Simulation summary

We ran PBE+D3 on Na2Ba6BiSbO12 in R-3 and found that its electron band mass is 0.72 m_0.
We ran DFT-LDA on orthorhombic MgGeN2 and found that its electron band mass is 0.26 m_0.
We ran r2SCAN meta-GGA on ordered PbZr0.5Hf0.5O3 in Pmm2, #25 (-2% (001) biaxial strain) and found that its electron band mass is 0.33 m_0.
We ran GLLB-SC on ZrGe3O8 in C222, #21 and found that its electron band mass is 0.42 m_0.
When Al3Ta3N8 in Pm, #6 (+1.5% (001) biaxial strain) is calculated with DFT (PBEsol), the electron band mass is 1.03 m_0.
We ran WC on SrMg2PAs in P4mm, #99 and found that its electron band mass is 0.36 m_0.
When HfGeSi4N8 in Pm, #6 (+1.2% (001) biaxial strain) is calculated with DFT (PBE), the electron band mass is 0.91 m_0.
When CuAu-ordered AlInAs2 in P-4m2 (+1.2% biaxial strain in the (001) plane) is calculated with DFT (PBEsol), the electron band mass is 0.05 m_0.
When a two-dimensional crystal of ZrSn3S8 (biaxial in-plane strain ε = +2.4%) is calculated with DFT-LDA, the electron band mass is 0.41 m_0.
We ran DFT-LDA on ordered Ga0.5Al0.5As in Cm, #8 and found that its electron band mass is 0.07 m_0.
We ran DFT (PBEsol) on ordered LiGa0.5Al0.5O2 in C2/m, #12 (-3% (010) biaxial strain) and found that its electron band mass is 0.50 m_0.
When Li3AsO4 in Pnma (on the lattice of Li3PO4) is calculated with mBJ, the electron band mass is 0.83 m_0.
When Na2BiSbO6 in R3, #146 (-1% (0001) biaxial strain) is calculated with DFT (PBE), the electron band mass is 0.43 m_0.
We ran vdW-DF-cx on AuBiSSe in R3m, #160 (external pressure of 3 GPa) and found that its electron band mass is 0.23 m_0.
When NaGaH4 in P4_2/nmc, #137 is calculated with AM05, the electron band mass is 0.45 m_0.
We ran RPBE on Ga3AlO6 in Cm and found that its electron band mass is 0.27 m_0.